First-principles data

At the PBE+D3(BJ) level, the (010) face of B<sub>5</sub>N<sub>2</sub>P<sub>3</sub> [Imm2, orthorhombic] (7.4 Å film) shows a work function of 5.5 eV.